Calculated properties

Calculations on ordered Cs0.25K0.75NaSe (space group P-43m, no. 215) with r2SCAN (remark: doubtful: the cell and its end members may not have kept one structure) yield an energy of mixing from KNaSe and CsNaSe in the F-43m structure of 8.081 meV/atom.